NH2NH adsorbed on the W(110) surface; rev-vdW-DF2; nearest-neighbour N_ads–W_surf distance 2.15 angstrom; intramolecular N–H bond length of the adsorbed species 1.03 angstrom; N–N bond length in the adsorbate 1.47 angstrom